First-principles data

Calculations on an O atom (bonded to 1 Ga and 3 Zn; 2.76 Å from the defect) at an O vacancy holding two H (charge 0; as one H on metal and a hydroxyl; the missing O was bonded to 2 In and 1 Ga; nearest metals Ga at 1.9 Å, In at 2.3 Å, In at 2.5 Å, Zn at 3.2 Å and Zn at 3.8 Å) in amorphous In-Ga-Zn oxide (In:Ga:Zn = 5:1:6) with LAK on r²SCAN geometries (remark: such values missed their lab check; a learned potential made the glass; it may ionize in a larger cell) yield an oxygen-17 quadrupolar coupling C_Q of 2.28 MHz.
With r²SCAN with semicore states, we obtain for an O atom (bonded to 1 Ga and 2 Zn at 1.81 to 1.92 Å) (the higher in coupling of 2 such) in amorphous Ga-Zn oxide (Ga:Zn = 1:5) (defect-free, quenched sample 6) (remark: such values missed their lab check; a learned potential made the glass) an oxygen-17 quadrupolar coupling C_Q of 4.29 MHz.
With r²SCAN, we obtain for an O atom (bonded to 1 In and 3 Zn; 3.16 Å from the defect) at an O vacancy (charge +2; the missing O was bonded to 1 In and 3 Zn; nearest metals Zn at 1.8 Å, In at 2.5 Å, Zn at 2.5 Å, Zn at 2.6 Å and In at 3.3 Å) in a-InZnO (In:Zn = 1:2) (remark: such values missed their lab check; a learned potential made the glass; includes a lasting rearrangement of the glass) an oxygen-17 quadrupolar coupling C_Q of 2.41 MHz and an asymmetry parameter η of the electric field gradient tensor of 0.47.
Calculations on an O atom (neighbours In at 2.05 Å (which has 6 O), In at 2.12 Å (6 O), In at 2.17 Å (6 O), In at 2.65 Å (5 O); 2.75 Å from the defect) at an O vacancy (charge 0; the missing O was bonded to 2 In and 1 Ga; nearest metals In at 1.6 Å, Ga at 1.7 Å, In at 2.6 Å, In at 3.3 Å and In at 3.6 Å) in a-InGaO (In:Ga = 2:1) with LAK on r²SCAN geometries (remark: such values missed their lab check; a learned potential made the glass) yield an oxygen-17 quadrupolar coupling C_Q of -3.71 MHz and an asymmetry parameter η of the electric field gradient tensor of 0.58.
Calculations on an O atom (bonded to 1 In, 1 Ga and 1 Zn; 3.44 Å from the defect) at an O vacancy (charge +2; the missing O was bonded to 1 In, 1 Ga and 1 Zn; nearest metals Zn at 2.2 Å, In at 2.4 Å, Ga at 2.7 Å, Ga at 3.2 Å and Ga at 3.8 Å) in amorphous In-Ga-Zn-O (In:Ga:Zn = 1:4:1) with HSE06 on r²SCAN geometries (remark: such values missed their lab check; a learned potential made the glass) yield an oxygen-17 quadrupolar coupling C_Q of 6.25 MHz.
Calculations on an O atom (bonded to 1 Ga and 2 Zn; 3.28 Å from the defect) at interstitial H (charge +1; as a hydroxyl; nearest metals In at 2.5 Å, Zn at 2.5 Å, Zn at 2.5 Å, Ga at 2.8 Å and Zn at 3.1 Å) in am-InGaZnO4 with r²SCAN (remark: such values missed their lab check; a learned potential made the glass; the sign means little, as η is near 1) yield an oxygen-17 quadrupolar coupling C_Q of 3.07 MHz and an asymmetry parameter η of the electric field gradient tensor of 0.94.
With LAK on r²SCAN geometries, we obtain for an O atom (bonded to 3 In; to 4 In without the defect; 3.32 Å from the defect) at interstitial H (charge -1; as a hydroxyl; nearest metals In at 2.6 Å, In at 3.0 Å, In at 3.0 Å, In at 3.3 Å and In at 3.3 Å) in a-InZnO (In:Zn = 5:1) (remark: such values missed their lab check; a learned potential made the glass; the structure isn't a minimum in HSE06; it may ionize in a larger cell; metals trap two of the electrons, and in HSE06 such forms are almost never as stable as charge +1; includes a lasting rearrangement of the glass) an oxygen-17 quadrupolar coupling C_Q of -2.18 MHz.
Calculations on an O atom (bonded to 2 Ga and 1 Zn; 3.43 Å from the defect) at an O vacancy (charge 0; the missing O was bonded to 2 Ga and 1 Zn; nearest metals Ga at 1.6 Å, Ga at 1.9 Å, Zn at 2.6 Å, Ga at 3.0 Å and Ga at 3.1 Å) in amorphous In-Ga-Zn-O (In:Ga:Zn = 1:2:1) with LAK on r²SCAN geometries (remark: such values missed their lab check; a learned potential made the glass) yield an oxygen-17 quadrupolar coupling C_Q of 5.07 MHz.
Calculations on an O atom (neighbours Ga at 1.85 Å (which has 4 O), Zn at 1.97 Å (3 O), In at 2.10 Å (5 O); 2.73 Å from the defect) at an O vacancy holding one H (charge +1; as H on metal; the missing O was bonded to 1 In and 2 Zn; nearest metals Zn at 1.7 Å, Zn at 1.7 Å, Zn at 2.8 Å, In at 3.0 Å and In at 3.3 Å) in amorphous In-Ga-Zn-O (In:Ga:Zn = 1:1:4) with LAK on r²SCAN geometries (remark: such values missed their lab check; a learned potential made the glass; includes a lasting rearrangement of the glass) yield an oxygen-17 quadrupolar coupling C_Q of 3.97 MHz and an asymmetry parameter η of the electric field gradient tensor of 0.79.
Calculations on an O atom (bonded to 2 In and 1 Ga; 2.85 Å from the defect) at an O vacancy with one H 3.2 Å away (charge -1; as H on metal; the missing O was bonded to 2 In, 1 Ga and 1 Zn; the metals nearest to the vacant site are Ga at 1.5 Å, In at 1.9 Å, In at 2.1 Å, Ga at 3.7 Å and In at 3.8 Å) in amorphous In-Ga-Zn-O (In:Ga:Zn = 4:1:1) with LAK on r²SCAN geometries (remark: such values missed their lab check; a learned potential made the glass; it may ionize in a larger cell; metals trap two of the electrons, and in HSE06 such forms are almost never as stable as charge +1; includes a lasting rearrangement of the glass) yield an oxygen-17 quadrupolar coupling C_Q of 3.47 MHz.
With HSE06 on r²SCAN geometries, we obtain for an O atom (bonded to 3 Ga; 2.74 Å from the defect) at an O vacancy holding one H (charge -1; as H on metal; the missing O was bonded to 2 In and 2 Ga; nearest metals In at 1.8 Å, Ga at 2.0 Å, In at 2.1 Å, Ga at 2.5 Å and Ga at 3.7 Å) in a-InGaO (In:Ga = 1:2) (remark: such values missed their lab check; a learned potential made the glass; metals trap two of the electrons, and in HSE06 such forms are almost never as stable as charge +1) an oxygen-17 quadrupolar coupling C_Q of 5.93 MHz.
Calculations on an O atom (bonded to 2 In and 2 Ga; 3.32 Å from the defect) at an O vacancy holding one H (charge -1; as H on metal; the missing O was bonded to 1 In and 2 Ga; nearest metals Ga at 1.6 Å, In at 1.7 Å, Ga at 2.2 Å, Ga at 3.3 Å and In at 3.4 Å) in amorphous In-Ga oxide (In:Ga = 1:5) with LAK on r²SCAN geometries (remark: such values missed their lab check; a learned potential made the glass; metals trap two of the electrons, and in HSE06 such forms are almost never as stable as charge +1; includes a lasting rearrangement of the glass) yield an oxygen-17 quadrupolar coupling C_Q of 2.34 MHz.
With r²SCAN, we obtain for an O atom (bonded to 3 Ga; 2.63 Å from the defect) at an O vacancy holding two H (charge +2; as one H on metal and a hydroxyl; the missing O was bonded to 3 Ga; nearest metals Ga at 1.6 Å, Ga at 2.6 Å, Ga at 3.0 Å, Ga at 3.3 Å and Ga at 3.3 Å) in amorphous Ga-Zn oxide (Ga:Zn = 5:1) (remark: such values missed their lab check; a learned potential made the glass) an oxygen-17 quadrupolar coupling C_Q of 5.46 MHz and an asymmetry parameter η of the electric field gradient tensor of 0.30.
Calculations on an O atom (bonded to 1 In, 1 Ga and 2 Zn; 3.56 Å from the defect) at an O vacancy (charge +2; the missing O was bonded to 2 In and 2 Zn; nearest metals In at 2.0 Å, In at 2.2 Å, Zn at 2.6 Å, Zn at 2.9 Å and Zn at 3.1 Å) in amorphous In-Ga-Zn-O (In:Ga:Zn = 3:1:1) with HSE06 on r²SCAN geometries (remark: such values missed their lab check; a learned potential made the glass; includes a lasting rearrangement of the glass) yield an oxygen-17 quadrupolar coupling C_Q of 3.04 MHz.
With HSE06 on r²SCAN geometries, we obtain for an O atom (bonded to 3 Ga; 3.61 Å from the defect) at an O vacancy holding one H (charge +1; as H on metal; the missing O was bonded to 3 Ga; nearest metals Ga at 1.9 Å, Ga at 2.2 Å, Ga at 2.6 Å, Ga at 2.7 Å and Ga at 2.9 Å) in am-Ga2O3 (remark: such values missed their lab check; a learned potential made the glass) an oxygen-17 quadrupolar coupling C_Q of 4.89 MHz.
Calculations on an O atom (bonded to 2 In, 1 Ga and 1 Zn at 1.93 to 2.17 Å) in amorphous In-Ga-Zn-O (In:Ga:Zn = 3:2:1) (defect-free, quenched sample 3) with LAK on r²SCAN geometries (remark: such values missed their lab check; a learned potential made the glass) yield an oxygen-17 quadrupolar coupling C_Q of 2.50 MHz.
With LAK on r²SCAN geometries, we obtain for an O atom (bonded to 3 In and 1 Zn at 2.10 to 2.20 Å) in amorphous In-Ga-Zn oxide (In:Ga:Zn = 10:1:1) (defect-free, quenched sample 7) (remark: such values missed their lab check; a learned potential made the glass) an oxygen-17 quadrupolar coupling C_Q of 3.10 MHz.
With r²SCAN with semicore states, we obtain for an O atom (bonded to 2 In and 2 Ga at 1.94 to 2.25 Å) in amorphous In-Ga oxide (In:Ga = 1:1) (defect-free, quenched sample 8) (remark: such values missed their lab check; a learned potential made the glass; the sign means little, as η is near 1) an oxygen-17 quadrupolar coupling C_Q of 2.49 MHz.
Calculations on an O atom (bonded to 1 In and 3 Zn; 3.75 Å from the defect) at interstitial H (charge -1; as a hydroxyl; nearest metals Zn at 2.2 Å, Zn at 2.4 Å, Zn at 2.5 Å, Zn at 2.5 Å and Zn at 2.6 Å) in a-InZnO (In:Zn = 1:3) with LAK on r²SCAN geometries (remark: such values missed their lab check; a learned potential made the glass; it may ionize in a larger cell; metals trap two of the electrons, and in HSE06 such forms are almost never as stable as charge +1) yield an oxygen-17 quadrupolar coupling C_Q of 2.49 MHz.
Calculations on an O atom (bonded to 1 In and 3 Zn; 3.63 Å from the defect) at interstitial H (charge -1; as a hydroxyl; nearest metals Zn at 2.5 Å, Zn at 2.6 Å, Zn at 2.7 Å, In at 2.9 Å and Zn at 3.2 Å) in a-InZnO (In:Zn = 1:1) with r²SCAN (remark: such values missed their lab check; a learned potential made the glass; it may ionize in a larger cell; metals trap two of the electrons, and in HSE06 such forms are almost never as stable as charge +1) yield an oxygen-17 quadrupolar coupling C_Q of 3.38 MHz and an asymmetry parameter η of the electric field gradient tensor of 0.68.
With HSE06 on r²SCAN geometries, we obtain for an O atom (bonded to 1 Ga and 3 Zn; 3.10 Å from the defect) at an O vacancy holding one H (charge +1; as H on metal; the missing O was bonded to 1 Ga and 3 Zn; nearest metals Ga at 1.9 Å, Zn at 2.0 Å, Zn at 2.5 Å, Zn at 2.6 Å and Zn at 3.5 Å) in a-GaZnO (Ga:Zn = 1:2) (remark: such values missed their lab check; a learned potential made the glass) an oxygen-17 quadrupolar coupling C_Q of -3.07 MHz.
With r²SCAN with semicore states, we obtain for an O atom (bonded to 1 In and 3 Zn at 1.94 to 2.13 Å) in a-InZnO (In:Zn = 1:5) (defect-free, quenched sample 4) (remark: such values missed their lab check; a learned potential made the glass) an oxygen-17 quadrupolar coupling C_Q of 1.74 MHz.
Calculations on an O atom (bonded to 2 Ga and 1 Zn; 2.18 Å from the defect) at interstitial H (charge +1; as a hydroxyl; nearest metals Zn at 2.3 Å, Ga at 2.4 Å, Zn at 2.8 Å, Ga at 3.0 Å and Ga at 3.1 Å) in a-GaZnO (Ga:Zn = 2:1) with HSE06 on r²SCAN geometries (remark: such values missed their lab check; a learned potential made the glass; the sign means little, as η is near 1) yield an oxygen-17 quadrupolar coupling C_Q of 4.45 MHz.
Calculations on an O atom (bonded to 1 In and 2 Zn at 1.89 to 2.02 Å) in amorphous In-Ga-Zn oxide (In:Ga:Zn = 1:3:6) (defect-free, quenched sample 7) with r²SCAN with semicore states (remark: such values missed their lab check; a learned potential made the glass) yield an oxygen-17 quadrupolar coupling C_Q of 4.46 MHz.
With LAK on r²SCAN geometries, we obtain for an O atom (bonded to 1 In and 3 Zn; to 2 In and 2 Zn without the defect; 3.47 Å from the defect) at an O vacancy (charge 0; the missing O was bonded to 3 In; nearest metals In at 1.7 Å, In at 2.3 Å, In at 2.5 Å, In at 3.0 Å and In at 3.2 Å) in a-InZnO (In:Zn = 2:1) (remark: such values missed their lab check; a learned potential made the glass; the structure isn't a minimum in HSE06) an oxygen-17 quadrupolar coupling C_Q of 3.99 MHz.
Calculations on an O atom (bonded to 1 In and 2 Ga at 1.84 to 2.13 Å) in amorphous In-Ga-Zn-O (In:Ga:Zn = 2:3:1) (defect-free, quenched sample 5) with LAK on r²SCAN geometries (remark: such values missed their lab check; a learned potential made the glass) yield an oxygen-17 quadrupolar coupling C_Q of 4.21 MHz.
Calculations on an O atom (bonded to 1 Ga and 2 Zn; 3.56 Å from the defect) (the lower in coupling of 2 such) at an O vacancy holding one H (charge +1; as H on metal; the missing O was bonded to 2 Ga and 1 Zn; nearest metals Ga at 1.8 Å, Zn at 2.0 Å, Ga at 2.8 Å, Ga at 3.5 Å and Ga at 3.6 Å) in a-GaZnO (Ga:Zn = 1:1) with r²SCAN (remark: such values missed their lab check; a learned potential made the glass) yield an oxygen-17 quadrupolar coupling C_Q of 3.77 MHz and an asymmetry parameter η of the electric field gradient tensor of 0.10.
Calculations on an O atom (bonded to 3 In and 1 Ga; 3.41 Å from the defect) at interstitial H (charge -1; as H on metal; nearest metals Ga at 1.7 Å, In at 1.9 Å, In at 2.3 Å, Zn at 3.2 Å and Ga at 3.5 Å) in amorphous In-Ga-Zn-O (In:Ga:Zn = 3:1:2) with LAK on r²SCAN geometries (remark: such values missed their lab check; a learned potential made the glass; usually not the lowest form at this charge; the sign means little, as η is near 1) yield an oxygen-17 quadrupolar coupling C_Q of -2.63 MHz.
With LAK on r²SCAN geometries, we obtain for an O atom (bonded to 1 In and 3 Zn; 3.74 Å from the defect) at an O vacancy (charge 0; the missing O was bonded to 1 In, 1 Ga and 1 Zn; nearest metals Ga at 1.7 Å, Zn at 1.9 Å, In at 2.4 Å, Zn at 3.0 Å and Zn at 3.5 Å) in amorphous In-Ga-Zn-O (In:Ga:Zn = 4:2:3) (remark: such values missed their lab check; a learned potential made the glass; the sign means little, as η is near 1) an oxygen-17 quadrupolar coupling C_Q of -2.05 MHz.
With LAK on r²SCAN geometries, we obtain for an O atom (neighbours In at 2.09 Å (which has 6 O), In at 2.12 Å (6 O), In at 2.19 Å (5 O); 3.82 Å from the defect) at interstitial H (charge -1; as H on metal; nearest metals In at 1.9 Å, In at 2.1 Å, In at 2.9 Å, In at 3.3 Å and In at 3.4 Å) in amorphous In2O3 (remark: such values missed their lab check; a learned potential made the glass; usually not the lowest form at this charge) an oxygen-17 quadrupolar coupling C_Q of 3.53 MHz and an asymmetry parameter η of the electric field gradient tensor of 0.59.